| Formula | Case | Theory | Remark | Ga 1s BE shift (initial state only) vs. mean Ga BE of the defect-free film [eV] | Defect-induced initial-state shift in the Ga 1s binding energy of the same atom [eV] |
|---|---|---|---|---|---|
| InGaZnO₄ in a low-density amorphous state at 5.24 g/cm³ | Ga atom (neighbours O at 1.83, 1.84 and 1.86 Å; H at 1.63 Å; nearest metal Zn at 3.10 Å; 1.63 Å from the defect) at an O vacancy holding one H (charge -1; as H on metal; the missing O was bonded to 1 In, 1 Ga and 1 Zn; nearest metals Zn at 1.6 Å, Ga at 2.1 Å, In at 2.7 Å, In at 3.6 Å and In at 3.7 Å) | r²SCAN | not checked against measurements; a learned potential made the glass; metals trap two of the electrons, and in HSE06 such forms are almost never as stable as charge +1; includes a lasting rearrangement of the glass; without the cell's charged background, about 0.2 eV higher per unit of positive charge; with the core hole its sign may differ | 0.76 | 0.47 |
| amorphous phase of In-Ga-Zn-O with 3:2:1 cation stoichiometry | Ga atom (bonded to 4 O; 2.96 Å from the defect) at interstitial H (charge +1; as a hydroxyl; nearest metals Zn at 2.4 Å, Ga at 2.5 Å, In at 2.6 Å, In at 2.9 Å and Ga at 3.0 Å) | r²SCAN | not checked against measurements; a learned potential made the glass; without the cell's charged background, about 0.2 eV higher per unit of positive charge; with the core hole its sign may differ | 0.20 | 0.06 |
| amorphous phase of In-Ga-Zn-O with 2:1:1 cation stoichiometry | Ga atom (bonded to 4 O; 2.91 Å from the defect) at an O vacancy (charge 0; the missing O was bonded to 1 In, 1 Ga and 1 Zn; nearest metals Zn at 1.5 Å, Ga at 1.7 Å, In at 2.1 Å, Ga at 2.9 Å and Zn at 3.5 Å) | r²SCAN | not checked against measurements; a learned potential made the glass; with the core hole its sign may differ | 0.25 | -0.16 |
| Ga₂O₃ in the amorphous phase | Ga atom (bonded to 5 O; 3.31 Å from the defect) at interstitial H (charge +1; as a hydroxyl; nearest metals Ga at 2.5 Å, Ga at 2.6 Å, Ga at 2.6 Å, Ga at 3.2 Å and Ga at 3.3 Å) | r²SCAN | not checked against measurements; a learned potential made the glass; without the cell's charged background, about 0.2 eV higher per unit of positive charge; with the core hole its sign may differ | 0.01 | -0.01 |
| amorphous phase of In-Ga-Zn-O with 4:2:3 cation stoichiometry | Ga atom (with a share of the trapped electrons; neighbours O at 1.88, 1.93 and 1.94 Å; nearest metal Zn at 2.46 Å; 3.49 Å from the defect) at interstitial H (charge -1; as a hydroxyl; nearest metals In at 2.3 Å, In at 2.5 Å, Zn at 2.5 Å, In at 2.6 Å and In at 2.8 Å) | r²SCAN | not checked against measurements; a learned potential made the glass; metals trap two of the electrons, and in HSE06 such forms are almost never as stable as charge +1; without the cell's charged background, about 0.2 eV higher per unit of positive charge; with the core hole its sign may differ | 0.05 | -0.16 |
| amorphous In-Ga-Zn oxide (In:Ga:Zn = 2:1:3) | Ga atom (bonded to 5 O; to 4 O without the defect; 3.45 Å from the defect) at interstitial H (charge -1; as a hydroxyl; nearest metals Zn at 2.5 Å, Zn at 2.6 Å, In at 2.7 Å, In at 2.9 Å and Zn at 2.9 Å) | r²SCAN | not checked against measurements; a learned potential made the glass; it may ionize in a larger cell; metals trap two of the electrons, and in HSE06 such forms are almost never as stable as charge +1; without the cell's charged background, about 0.2 eV higher per unit of positive charge; with the core hole its sign may differ | -0.41 | -0.23 |
| amorphous phase of In-Ga-Zn-O with 1:3:2 cation stoichiometry | Ga atom (neighbours O at 1.81, 1.82 and 1.84 Å; H at 1.69 Å; nearest metal Ga at 2.99 Å; 1.69 Å from the defect) at an O vacancy holding one H (charge +1; as H on metal; the missing O was bonded to 3 Ga; nearest metals Ga at 1.7 Å, Ga at 1.9 Å, Ga at 2.0 Å, Zn at 3.5 Å and Zn at 3.5 Å) | r²SCAN | not checked against measurements; a learned potential made the glass; without the cell's charged background, about 0.2 eV higher per unit of positive charge; with the core hole its sign may differ | 0.37 | 0.42 |
| gallium zinc oxide (amorphous, 1 Ga per 1 Zn) | Ga atom (bonded to 4 O; 3.94 Å from the defect) at interstitial H (charge -1; as H on metal; nearest metals Zn at 1.7 Å, Zn at 1.9 Å, Ga at 2.4 Å, Ga at 3.2 Å and Zn at 3.3 Å) | r²SCAN | not checked against measurements; a learned potential made the glass; usually not the lowest form at this charge; without the cell's charged background, about 0.2 eV higher per unit of positive charge; with the core hole its sign may differ | 0.27 | 0.06 |
| amorphous phase of In-Ga-Zn-O with 1:1:2 cation stoichiometry | Ga atom (neighbours O at 1.83, 1.88 and 1.89 Å; H at 1.55 Å; nearest metal In at 2.89 Å; 1.55 Å from the defect) at an O vacancy holding one H (charge -1; as H on metal; the missing O was bonded to 2 Ga and 1 Zn; nearest metals Ga at 1.6 Å, Zn at 2.0 Å, In at 3.0 Å, Zn at 3.2 Å and Zn at 3.4 Å) | r²SCAN | not checked against measurements; a learned potential made the glass; it may ionize in a larger cell; metals trap two of the electrons, and in HSE06 such forms are almost never as stable as charge +1; includes a lasting rearrangement of the glass; without the cell's charged background, about 0.2 eV higher per unit of positive charge; with the core hole its sign may differ | -0.04 | 0.25 |
| indium gallium oxide (amorphous, 1 In per 2 Ga) | Ga atom (bonded to 4 O; 3.67 Å from the defect) at an O vacancy holding one H (charge -1; as H on metal; the missing O was bonded to 4 In; nearest metals In at 2.0 Å, In at 2.1 Å, In at 2.2 Å, In at 2.8 Å and Ga at 3.3 Å) | r²SCAN | not checked against measurements; a learned potential made the glass; metals trap two of the electrons, and in HSE06 such forms are almost never as stable as charge +1; without the cell's charged background, about 0.2 eV higher per unit of positive charge; with the core hole its sign may differ | -0.25 | -0.17 |
| amorphous phase of In-Ga-Zn-O with 1:2:1 cation stoichiometry | Ga atom (bonded to 4 O; 3.61 Å from the defect) at an O vacancy (charge +2; the missing O was bonded to 2 In and 1 Ga; nearest metals Ga at 2.0 Å, In at 2.0 Å, In at 2.9 Å, In at 3.4 Å and Ga at 3.5 Å) | r²SCAN | not checked against measurements; a learned potential made the glass; includes a lasting rearrangement of the glass; without the cell's charged background, about 0.2 eV higher per unit of positive charge; with the core hole its sign may differ | -0.12 | -0.02 |
| indium gallium oxide (amorphous, 1 In per 5 Ga) | Ga atom (bonded to 4 O; 2.43 Å from the defect) at an O vacancy holding two H (charge +2; as one H on metal and a hydroxyl; the missing O was bonded to 1 In and 3 Ga; nearest metals Ga at 1.9 Å, Ga at 2.2 Å, Ga at 2.3 Å, In at 2.5 Å and Ga at 3.6 Å) | r²SCAN | not checked against measurements; a learned potential made the glass; without the cell's charged background, about 0.2 eV higher per unit of positive charge; with the core hole its sign may differ | 0.22 | 0.17 |
| amorphous In-Ga oxide (In:Ga = 1:1) | Ga atom (bonded to 4 O; 2.82 Å from the defect) at interstitial H (charge -1; as a hydroxyl; nearest metals Ga at 2.4 Å, In at 2.6 Å, In at 2.7 Å, Ga at 2.8 Å and Ga at 2.9 Å) | r²SCAN | not checked against measurements; a learned potential made the glass; the structure isn't a minimum in HSE06; metals trap two of the electrons, and in HSE06 such forms are almost never as stable as charge +1; includes a lasting rearrangement of the glass; without the cell's charged background, about 0.2 eV higher per unit of positive charge; with the core hole its sign may differ | -0.18 | 0.00 |